Calculated properties

Q: What does r²SCAN+rVV10 give for B₂H₆ on NH-covered TiN(111) (θ = 1 ML NH, next-layer N sites) (coverage 1.08 per nm², intact) (remark: an idealized termination)?
A: The net Bader charge on the adsorbate is -0.03 e and the work function change on adsorption is 0.14 eV.

Q: What does r²SCAN+rVV10 give for SiMe2(NMe2)2 adsorbed on bare β-Mo2N(001) (coverage 0.69 per nm², intact) (remark: the surface is metastable, as it has a lower form)?
A: The net Bader charge on the adsorbate is -0.09 e and the work function change on adsorption is -1.15 eV.

Task: estimate the r²SCAN+rVV10 result for iPrOH adsorbed on bare monoclinic ZrO2(-111) (coverage 0.75 per nm², intact).
Answer: net Bader charge on the adsorbate 0.00 e and vacuum level shift on adsorption -0.49 eV

Q: What does r²SCAN+rVV10 give for RuO4 adsorbed on amorphous Si3N4 with 4.3 NH2 and 4.3 NH per nm² (coverage 0.86 per nm², intact) (remark: a lower magnetic state wasn't used; one small patch, and a learned potential made the glass; the surface is metastable, as it has a lower form; a bond of the surface opens)?
A: The net Bader charge on the adsorbate is -1.26 e, the vacuum level shift on adsorption is 1.22 eV and the magnitude of the adsorbate's Hirshfeld spin moment is 0.08 μB.

Q: What does rev-vdW-DF2 give for the Rh adatom on N-precovered Rh(111) (6.0 N/nm²) (1.01 nm² cell) (remark: the layer has a lower arrangement that the search missed)?
A: The net Bader charge on the adsorbate is 0.56 e, the work function change on adsorption is -0.67 eV and the highest harmonic wavenumber of the adsorbate is 219 cm-1.

Q: What does r²SCAN+rVV10 give for AlCl3 adsorbed on bare cubic TaN(100), distorted (coverage 0.65 per nm², intact) (remark: the thin slab distorts; the surface is metastable, as it has a lower form)?
A: The net Bader charge on the adsorbate is 0.04 e and the work function change on adsorption is 0.49 eV.

Task: estimate the r²SCAN+rVV10 result for N2 adsorbed on Ir(111), with a quarter layer of O in fcc hollows (2×2) (coverage 0.98 per nm², intact).
Answer: net Bader charge on the adsorbate -0.13 e and work function change on adsorption -0.06 eV

Task: estimate the r²SCAN+rVV10 result for HNEt2 adsorbed on amorphous HfO2 with 6.7 OH per nm² (coverage 0.84 per nm², intact) (remark: one small patch, and a learned potential made the glass).
Answer: net Bader charge on the adsorbate 0.05 e and vacuum level shift on adsorption -0.40 eV

Q: What does rev-vdW-DF2 give for SiClCH3 adsorbed on Ru/Si-terminated CsCl-type RuSi(110)?
A: The net Bader charge on the adsorbate is 0.23 e, the work function change on adsorption (one adsorbate per 0.97 nm²) is -0.02 eV and the highest harmonic wavenumber of the adsorbate is 3018 cm-1.

Task: estimate the r²SCAN+rVV10 result for SiH₃Cl/RuAl(110), clean surface (coverage 1.00 per nm², intact) (remark: at best metastable, as a reacted form is lower in r2SCAN+rVV10).
Answer: net Bader charge on the adsorbate -0.01 e and work function change on adsorption -0.64 eV

Q: What does rev-vdW-DF2 give for CH₃CCHCCH₂ adsorbed on IrAl(110) exposing both Al and Ir atoms?
A: The net Bader charge on the adsorbate is -0.79 e, the work function change on adsorption (one adsorbate per 1.02 nm²) is -0.69 eV and the highest harmonic wavenumber of the adsorbate is 3022 cm-1.

Q: What does r²SCAN+rVV10 give for Br adatom on a bare Mo(110) slab (coverage 0.89 per nm²)?
A: The net Bader charge on the adsorbate is -0.56 e, the work function change on adsorption is -0.12 eV and the magnitude of the adsorbate's Hirshfeld spin moment is 0.00 μB.

Task: estimate the r²SCAN+rVV10 result for SiH2(NHtBu)2 adsorbed on hydroxylated anatase TiO2(001), with 4.7 terminal OH per nm² (coverage 0.39 per nm², intact) (remark: the real surface's reconstruction is left out; at best metastable, as a reacted form is lower in r2SCAN+rVV10).
Answer: net Bader charge on the adsorbate 0.21 e and vacuum level shift on adsorption -0.61 eV

Q: What does rev-vdW-DF2 give for BN adsorbed on RhAl(110) exposing both Al and Rh atoms?
A: The net Bader charge on the adsorbate is -1.24 e, the work function change on adsorption (one adsorbate per 1.01 nm²) is 0.04 eV and the highest harmonic wavenumber of the adsorbate is 1411 cm-1.

Task: estimate the rev-vdW-DF2 result for the CH₃C(CH)O adsorbate on Ru(0001).
Answer: net Bader charge on the adsorbate -0.59 e, work function change on adsorption (one adsorbate per 1.02 nm²) -0.67 eV and highest harmonic wavenumber of the adsorbate 3057 cm-1

Task: estimate the r²SCAN+rVV10 result for H₂S on H-terminated Ge(111), all top-layer Ge dangling bonds capped by H (coverage 0.80 per nm², intact).
Answer: net Bader charge on the adsorbate -0.01 e and vacuum level shift on adsorption 0.05 eV

Task: estimate the rev-vdW-DF2 result for the ring species cyclo[CH₂CH₂CH₂CHCH₂CH₂CHCH] adsorbed on Si-terminated PtSi(011), axes ordered b < a < c.
Answer: net Bader charge on the adsorbate -1.22 e, work function change on adsorption (one adsorbate per 1.58 nm²) -0.50 eV and highest harmonic wavenumber of the adsorbate 2990 cm-1

Task: estimate the r²SCAN+rVV10 result for C2H6 adsorbed on bare Ni(111) (coverage 1.20 per nm², intact).
Answer: net Bader charge on the adsorbate -0.02 e, work function change on adsorption -0.40 eV and magnitude of the adsorbate's Hirshfeld spin moment 0.01 μB

Task: estimate the r²SCAN+rVV10 result for atomic F adsorbed on AlN(0001), with OH on three in four of the top Al atoms and H2O on the rest (coverage 1.00 per nm²) (remark: the slab has an unscreened polarization field; the surface is metastable, as it has a lower form; a bond of the surface opens).
Answer: net Bader charge on the adsorbate -0.90 e, vacuum level shift on adsorption -0.02 eV and magnitude of the adsorbate's Hirshfeld spin moment 0.00 μB

Task: estimate the rev-vdW-DF2 result for SiCl on Si-terminated CoSi₂(111) with 16.1 preadsorbed Si atoms per nm² (1.12 nm² cell).
Answer: net Bader charge on the adsorbate 0.06 e, work function change on adsorption -0.13 eV and highest harmonic wavenumber of the adsorbate 515 cm-1

Task: estimate the r²SCAN+rVV10 result for Cl₂ on the fully Si–OH terminated 4H-SiC(0001) surface (coverage 1.02 per nm², intact) (remark: an idealized termination).
Answer: net Bader charge on the adsorbate -0.03 e and vacuum level shift on adsorption 0.20 eV

Task: estimate the r²SCAN+rVV10 result for atomic Cl adsorbed on bare tetragonal W2N(001), of the β-Mo2N type (coverage 0.68 per nm²) (remark: the surface is metastable, as it has a lower form).
Answer: net Bader charge on the adsorbate -0.65 e, work function change on adsorption 0.15 eV and magnitude of the adsorbate's Hirshfeld spin moment 0.00 μB

Q: What does r²SCAN+rVV10 give for BF₃ on Si(100)-(2×1) bearing an OH–H pair on every dimer in the same-side (non-alternating) arrangement along the row (coverage 0.85 per nm², intact) (remark: some Bader basins are ill defined)?
A: The net Bader charge on the adsorbate is -0.08 e.

Q: What does rev-vdW-DF2 give for CHCHCHCHC adsorbed on NiAl(110) exposing both Al and Ni atoms?
A: The net Bader charge on the adsorbate is -1.87 e, the work function change on adsorption (one adsorbate per 0.94 nm²) is -0.63 eV and the highest harmonic wavenumber of the adsorbate is 3075 cm-1.

Task: estimate the rev-vdW-DF2 result for the CH₃C(C)O adsorbate on Co(0001).
Answer: net Bader charge on the adsorbate -0.83 e, work function change on adsorption (one adsorbate per 0.85 nm²) -0.42 eV and highest harmonic wavenumber of the adsorbate 3045 cm-1

Task: estimate the r²SCAN+rVV10 result for SiH(NMe2)3 adsorbed on amorphous InGaZnO4 with 6.9 OH per nm² (coverage 0.86 per nm², intact) (remark: one small patch, and a learned potential made the glass; the surface is metastable, as it has a lower form; at best metastable, as a reacted form is lower in r2SCAN+rVV10).
Answer: net Bader charge on the adsorbate 0.19 e and vacuum level shift on adsorption -0.42 eV

Task: estimate the r²SCAN+rVV10 result for H adatom on clean α-Al₂O₃(11̄02) (coverage 0.82 per nm²).
Answer: net Bader charge on the adsorbate 0.55 e, vacuum level shift on adsorption 0.26 eV and magnitude of the adsorbate's Hirshfeld spin moment 0.10 μB

Q: What does rev-vdW-DF2 give for CH2CHC adsorbed on Al-terminated Al3Ti(110)?
A: The net Bader charge on the adsorbate is -2.24 e, the work function change on adsorption (one adsorbate per 1.4 nm²) is -0.12 eV and the highest harmonic wavenumber of the adsorbate is 3018 cm-1.

Q: What does rev-vdW-DF2 give for cyclo[CCCHCHCH] adsorbed on Si/Ti-terminated C54-TiSi2(131) (axes a < b < c)?
A: The net Bader charge on the adsorbate is -1.88 e, the work function change on adsorption (one adsorbate per 1.11 nm²) is -0.18 eV and the highest harmonic wavenumber of the adsorbate is 3132 cm-1.

Task: estimate the r²SCAN+rVV10 result for HCl on unpassivated, bare Ta(110) (coverage 0.81 per nm², intact) (remark: at best metastable, as a reacted form is lower in r2SCAN+rVV10).
Answer: net Bader charge on the adsorbate -0.03 e and work function change on adsorption -0.48 eV

Task: estimate the r²SCAN+rVV10 result for HBr on hydroxylated bixbyite In₂O₃(111) with 3.4 bridging OH per nm² (coverage 0.56 per nm², intact) (remark: at best metastable, as a reacted form is lower in r2SCAN+rVV10).
Answer: net Bader charge on the adsorbate -0.01 e and vacuum level shift on adsorption -0.09 eV

Q: What does rev-vdW-DF2 give for NH2 adsorbed on Si-terminated tetragonal MoSi2(112)?
A: The net Bader charge on the adsorbate is -0.74 e, the work function change on adsorption (one adsorbate per 1.24 nm²) is -0.31 eV and the highest harmonic wavenumber of the adsorbate is 3559 cm-1.